r2SCAN, with faces that a learned potential relaxed and DFT didn't gives HfTi₂In₂C₂ (R-3m) a formation energy of a 5 nm particle, from slabs that a learned potential relaxed and DFT didn't of -0.544 eV per atom.

r2SCAN+rVV10 predicts that NiAs-type MnBi has a formation energy of -0.05 eV per atom. As measured, it has a formation enthalpy of -4.7 kcal/mol (298 K).

r2SCAN+rVV10 predicts that LaI₂F (I4/m) has a formation energy of -2.63 eV per atom.

r²SCAN gives Ni₃Pd (C2/m) a density of 9.95 g/cm³, an energy above competing phases of 49 meV/atom, a cohesive energy of 4.45 eV/atom and a states at Fermi level of 1.03 per eV per atom.

r2SCAN+rVV10 gives Rb3SbTe4 (I-43m) a shear modulus of 3 GPa and a Young's modulus of 8 GPa.

LDA predicts that the (001) face of TiAl₂Ge (I-4m2) has a surface energy of 1.64 J/m².

r²SCAN gives Cs₃Sb₄ (Cmcm) a formation energy of -0.50 eV per atom.

r²SCAN gives calcium ferrite-type CaAl₂O₄ a density of 3.99 g/cm³, an energy above competing phases of 32 meV/atom and a cohesive energy of 6.24 eV/atom. Experimentally, CaAl2O4 (P21/c) has a density of 2.98 g/cm³ (printed as relative density).